monoclinic HfO2, substitutional tin on the hafnium site paired with an oxygen vacancy, 3-fold Hf-coordinated O site, mean distance 2.08 Å, total magnetic moment 0 μB for q = +2 and 1 μB for q = +1, metastable configuration for q = +1 | DD-r2SCAN (remark: one charge is never the lowest (negative U)) | trap level Et − Ev (2+/+): 3.85 eV | trap depth Ec − Et (2+/+): 2.73 eV
the aqueous conversion of [Fe(C6H5O7)(H2O)3]⁻ (octahedral, quintet, ligand bound by 1 alcohol OH and 2 carboxyl O, protonated at coordinated alcohol O) to [Fe(C6H5O7)(H2O)2]⁻ (trigonal bipyramidal, quintet, ligand bound by 1 alcohol OH and 2 carboxyl O, protonated at coordinated alcohol O), balanced by liquid water; ligand, in any protonation state: citrate | LC-ωPBE-D3(BJ)/SMD//B3LYP-D4 with no outer waters (remark: not checked against measurements) | change in standard Gibbs free energy at 25 °C: 9.2 kJ/mol
wurtzite AlN alloyed with Zn and Zr at 4.17% and 4.17% of the cation sites, respectively, no applied stress, one SQS realization with cell contents Al44Zn2Zr2N48 | DFT (LDA) | ε⊥^S (static, E ⊥ c): 8.57 | εzz (static, z ∥ c) at constant strain: 10.48
amorphous InGaZnO4, Zn atom (bonded to 4 O and 1 H; to 4 O without the defect; 1.82 Å from the defect) at interstitial H (charge -1; as H on metal; nearest metals Ga at 1.6 Å, Zn at 1.8 Å, Zn at 2.9 Å, Ga at 3.1 Å and Zn at 3.5 Å) | DFT (r2SCAN) (remark: not checked against measurements; a learned potential made the glass; usually not the lowest form at this charge; includes a lasting rearrangement of the glass; without the cell's charged background, about 0.2 eV higher per unit of positive charge; with the core hole its sign may differ) | initial-state Zn 1s core-level binding energy shift relative to the Zn average in the defect-free film: 0.60 eV | initial-state Zn 1s core-level binding energy shift relative to the same atom in the defect-free structure: 0.50 eV
wurtzite CdS (P6_3mc), substitutional tantalum on the cadmium site | r2SCAN+rVV10 | minimum Ta–S interatomic distance in charge state +1: 2.41 Å | Ta off-site displacement, q = +1: 0.04 Å
amorphous Al2O3 with 7.2 OH per nm², reaction TiCl4 → TiCl3* + Cl*, 1.11 nm² cell | r2SCAN+rVV10 (remark: this method missed its lab check on barriers; an unconfirmed saddle; one patch of a glass that a learned potential made; other bonds change too; the saddle may be that of another motion; the slab has a lower form) | activation barrier from the adsorbed state: 0.39 eV | transition-state energy referenced to the reactants at infinite separation: -1.21 eV
amorphous SiO2 with 1.4 free OH per nm², recoil ejection of O from the surface, kick along the outward normal to the O atom, which has 2 O-Si bonds to the surface and lies 0.64 Å below the highest atom, 1.45 nm² cell at 0 K | HSE06 on r2SCAN geometries (remark: not checked against measurements; a learned potential made the glass) | unrelaxed binding energy of O (cost of removal as a neutral atom, all atoms fixed): 9.07 eV
Rh (Fm-3m), substitutional platinum atom | RPBE (remark: the same calculation in PBEsol missed its lab check) | defect relaxation volume: 1.6 Å³ | strain derivative of the formation energy under tensile biaxial strain in the (111) plane: -35 meV/% | strain coefficient of the formation energy for uniaxial stress along [100], tension positive: -9 meV/%
diamond cubic Si, substitutional arsenic atom paired with a substitutional arsenic atom, lowest-energy configuration for each charge state | hybrid DFT (HSE06) (remark: the pair may not be bound) | thermodynamic transition level ε(+2/+1) relative to the valence band maximum at a hydrostatic volumetric strain of -1.5%: 0.545 eV | thermodynamic transition level ε(+2/+1) relative to the valence band maximum at a hydrostatic volumetric strain of +1.5%: 0.534 eV | (+2/+1) transition level above the valence band maximum under -2% biaxial (001) in-plane strain, for the lowest-energy orientation: 0.431 eV | (+2/+1) transition level above the valence band maximum under +2% biaxial (001) in-plane strain, for the lowest-energy orientation: 0.342 eV | defect level E(+2/+1) − Ev in the most stable orientation, uniaxially stressed along [110] to -1% strain: 0.438 eV | defect level E(+2/+1) − Ev in the most stable orientation, uniaxially stressed along [110] to +1% strain: 0.462 eV
reaction MoO(PhEt)* → MoO* + PhEt* on Mo(111), PhEt: ethylbenzene | RPBE//rev-vdW-DF2 | barrier height from the adsorbed reactant to the transition state: 0.81 eV
gas-phase reaction BCl2(OiPr) → BCl2 + OiPr | a collision-limit estimate on ωB97M(2)//PBE0-D3(BJ) (remark: not checked against measurements) | maximum possible log10 k∞ at 200 °C, k∞ in s⁻¹: -44.6 | maximum possible log10 k∞ at 300 °C, k∞ in s⁻¹: -33.4 | maximum possible log10 k∞ at 400 °C, k∞ in s⁻¹: -25.5
gaseous InEtCl2, name: dichloro(ethyl)indium | B2GP-PLYP-D3(BJ)//ωB97X-D3(BJ) (remark: not checked against measurements) | vertical ionisation energy (VIE): 10.23 eV | adiabatic ionisation potential (AIP): 9.32 eV | EA_vert: 0.18 eV | adiabatic electron affinity: 1.60 eV | vertical detachment energy of the anion: 2.56 eV
ordered Hf0.5Zr0.5O2 (Cmmm), substitutional lanthanum on the hafnium site | r2SCAN with HSE06 band edges + a polaron self-interaction correction (remark: such peaks were too low in GaN; this method missed its lab check on levels) | peak emission energy Eem for electron capture at charge 0 (if radiative): 3.44 eV
Ta-site Rh in amorphous Ta40W35Si25, site average | DFT (r2SCAN) (remark: a learned potential made the glass) | QTAIM charge of Rh: -0.88 e | atoms-in-molecules (AIM) volume of Rh: 17.1 Å³ | Rh magnetic moment: 0.0 μB | nearest-neighbor distance of Rh: 2.42 Å
amorphous mixed oxide of indium, gallium and zinc in the atomic proportions 3:2:1, In atom (bonded to 5 O; 2.89 Å from the defect) at an O vacancy (charge 0; the missing O was bonded to 3 In and 1 Ga; nearest metals Ga at 1.4 Å, In at 1.8 Å, In at 2.3 Å, In at 2.9 Å and Ga at 3.7 Å) | DFT (r2SCAN) (remark: such values missed their lab check, which had only other elements; a learned potential made the glass; the structure isn't a minimum in HSE06) | ¹¹⁵In nuclear quadrupole coupling constant (C_Q): 128 MHz | quadrupolar asymmetry: 0.23
the asymmetric 44.4° grain boundary (1 -11 5)/(-1 -1 1) (Σ21) in CsCl-type NiAl | DFT (r2SCAN) | interfacial excess volume per unit area: 0.32 Å | minimum Al-Al distance: 2.59 Å | min. Al-Ni interatomic distance, d_min: 2.27 Å | minimum Ni-Ni distance: 2.37 Å
loss of O⁺ from gas-phase ZrO(OH)2⁺ leaving neutral Zr(OH)2 | ωB97M-V//ωB97X-D3(BJ) (remark: not checked against measurements; a ground state's spin is unsure) | energy change on dissociation at 0 K: 11.96 eV
adsorbate-free W(100), one impact of a neutral 15 eV He atom, incident along the normal, on a line that passes 1.65 Å from W at the top and 1.80 Å from W at the top, slab at 0 K, at the moment of the greatest force on the projectile | r2SCAN+rVV10 on r2SCAN geometries (remark: not checked against measurements; one trajectory, not a mean) | potential energy relative to the slab at rest and the projectile at infinity: 14.06 eV
beta-Ga2O3, interstitial carbon, charge +3, spin 1/2, about Cs symmetry, nucleus: Ga with 6 O at 1.87 to 2.16 Å, 2.56 Å from the atom with the most spin | r2SCAN on HSE06 geometries (remark: this charge is never the stable one) | local spin population from Voronoi analysis: 0.012 electrons
TaNi2Te2 (Pnma), r2SCAN structure, axes b < a < c | r2SCAN + spin-orbit coupling + Boltzmann transport with a constant mean free path (remark: the same calculation in r2SCAN missed its lab check; without dispersion, so weakly bound layers or chains may lie too far apart; the mean Hall coefficient's sign depends on the scattering that is assumed; so anisotropic that a polycrystal's value can lie far from the mean; numerically unsure, as it hardly conducts in one direction) | low-field Hall coefficient R0 for H ∥ a at T = 295 K: 7.48 ×10⁻¹⁰ m³/C | normal Hall coefficient at 295 K (low field along b, negative for n-type conduction): -14.9 ×10⁻¹⁰ m³/C | low-field ordinary Hall coeff. (295 K, B ∥ c, n-type negative): 5.75 ×10⁻¹⁰ m³/C | orientationally averaged weak-field ordinary Hall coefficient at 295 K: -0.564 ×10⁻¹⁰ m³/C
substitutional N at the O site in a-InGaZnO with In:Ga:Zn = 5:1:3, for EF at the conduction band minimum and ½N2 and ½O2 reservoirs, at the oxygen site formerly bound to zinc at 1.91 and 1.99 Å and indium at 2.25 Å | HISS (remark: a learned potential made the glass; not checked against measurements, and a related check on crystals missed; one site in one model) | formation energy of the defect in the +1 charge state: 5.12 eV | formation energy of the defect in the -1 charge state: 3.89 eV
gaseous tris(cyclopentadienyl)lanthanum (LaCp3), C atom (bonded to H, 2 C and La; one of 15 alike), molecule in vacuo | r2SCAN ΔSCF on r2SCAN+rVV10 geometries (remark: its lab check passed, but lacked some of these elements) | C 1s XPS binding energy on the vacuum scale with single-line experimental calibration: 289.61 eV | C 1s BE shift from C with 4 bonded H neighbors in CH4 vapor: -1.23 eV | C 1s binding-energy shift excluding final-state relaxation, relative to C coordinated to 4 H in gaseous CH4: 0.46 eV | final-state contribution to the C 1s core-level shift relative to C bonded to 4 H in gas-phase CH4: -1.69 eV
a Ga dangling bond (backed by three N) near the interface of Si3N4 on the polar faces of Al0.25Ga0.75N, 0.6 Å into the Al0.25Ga0.75N from interface 1, the metal face, (0001), of Al0.25Ga0.75N against Si3N4, total charge 0, reaction: Ga• + H2 → Ga-H + H | r2SCAN+rVV10 (remark: one path at one site in one model; the released atom ends up bonded, not free; an end point may not be fully relaxed; not checked against measurements) | EFS relative to neutral DB + H2(g): 0.84 eV | reaction energy referenced to isolated reactants, with the products fully separated: 1.09 eV
gas-phase dissociation GeHMeCl2 → GeHCl2 + CH3 | ωB97M-V//ωB97X-D3(BJ) (remark: not checked against measurements) | dissociation energy at 0 K: 3.37 eV
gas-phase dissociative ionization e⁻ + RhCp(cod) → Rh(cod)⁺ + Cp + 2 e⁻, cod: 1,5-cyclooctadiene | ωB97M-V//ωB97X-D3(BJ) (remark: not checked against measurements) | thermochemical reaction threshold ΔE(0 K): 9.88 eV
amorphous mixed oxide of indium, gallium and zinc in the atomic proportions 4:2:3, O atom (of a hydroxyl; neighbours In at 2.11 Å (which has 6 O), In at 2.24 Å (6 O); H at 0.983 Å; 0.98 Å from the defect) at interstitial H (charge -1; as a hydroxyl; nearest metals In at 2.4 Å, In at 2.5 Å, Ga at 2.9 Å, Ga at 2.9 Å and In at 3.1 Å) | DFT (r2SCAN) (remark: not checked against measurements; a learned potential made the glass; it may ionize in a larger cell; metals trap two of the electrons, and in HSE06 such forms are almost never as stable as charge +1; includes a lasting rearrangement of the glass; without the cell's charged background, about 0.2 eV higher per unit of positive charge; with the core hole its sign may differ) | initial-state O 1s core-level binding energy shift relative to the O average in the defect-free film: -0.06 eV | initial-state O 1s core-level binding energy shift relative to the same atom in the defect-free structure: 0.06 eV
WSi2(s) formation via W(C6H6)2(g) + 2 SiH3N(CH3)2(g) → WSi2(s) + 2 CH3NCH2(g) + 6 C2H2(g) + 4 H2(g) | RPBE//rev-vdW-DF2 (remark: this method missed its lab check, putting depositions too far uphill) | reaction energy without zero-point or thermal corrections: 11.77 eV | reaction free energy at 200 °C with each gas at 1 bar: 4.30 eV | reaction free energy at 300 °C with each gas at 1 bar: 2.94 eV | reaction free energy at 400 °C with each gas at 1 bar: 1.58 eV
zb-AlN:In with In on 8.33% of cation sites, no applied stress, one SQS realization with cell contents Al44In4N48 | DFT (LDA) (remark: not checked against measurements) | relative energy (wurtzite phase = 0): 36.2 meV per formula unit
polar Pca2_1 Hf0.5Zr0.5O2(111) slab between the (0001) faces of two ruthenium electrodes shorted together, 6 cation planes thick, ordered alloy, hcp Ru strained to fit the film, abrupt single-domain model, polarization counted from cubic fluorite, with 1/4 O added for each outermost cation at its top interface, polarized toward the top interface, at the interface that the polarization points away from | r2SCAN+rVV10 (remark: not checked against measurements) | surface density of contacts between the film's O and the electrode's Ru: 11.0 per nm² | d_min(O_film–Ru_electrode): 1.98 Å | average O–Ru contact length (O in the film, Ru in the electrode): 2.18 Å | surface density of contacts between the film's Zr and the electrode's Ru: 17.7 per nm² | d_min(Zr_film–Ru_electrode): 2.96 Å | average Zr–Ru contact length (Zr in the film, Ru in the electrode): 3.45 Å
(0001) face of 4H-SiC with a single hydrogen atom on every outermost silicon, reaction Si-H* + Hf(NMe2)4 → Si-NMe2* + HfH(NMe2)3 (Hf(NMe2)4 = tetrakis(dimethylamido)hafnium), A = 0.98 nm², P = 10 Pa | transition-state theory on r2SCAN+rVV10 (remark: this method missed its lab check on sticking probabilities; on the hexagonally stacked one of this polytype's two terraces; with estimated vibrations) | log10 of the net rate per site in s⁻¹ at 150 °C, for this reaction in the absence of competing ones: -23.0 | log10 of the net rate per site in s⁻¹ at 250 °C, for this reaction in the absence of competing ones: -19.6 | log10 of the net rate per site in s⁻¹ at 350 °C, for this reaction in the absence of competing ones: -17.3 | log10 of the net rate per site in s⁻¹ at 450 °C, for this reaction in the absence of competing ones: -15.6
c-BN, interstitial fluorine, in the q = +1 charge state | DFT-PBEsol (remark: from a small supercell, whose images affect the defect strongly) | F self-force constant along the softest principal axis: 5.1 eV/Å² | F self-force constant in the principal direction of intermediate stiffness: 20.7 eV/Å² | largest eigenvalue of the on-site force-constant matrix of F: 71.3 eV/Å²
polar orthorhombic (Pca21) ZrO2 with Sn on 25% of the cation sites, stress-free, one quasi-random Zr24Sn8O64 cell | r2SCAN+rVV10 | effective coordination of Sn atoms: 6.0 | mean bond length around Sn: 2.088 Å | effective coordination of Zr atoms: 6.4 | mean bond length around Zr: 2.136 Å | effective coordination of O atoms: 3.2 | mean bond length around O: 2.124 Å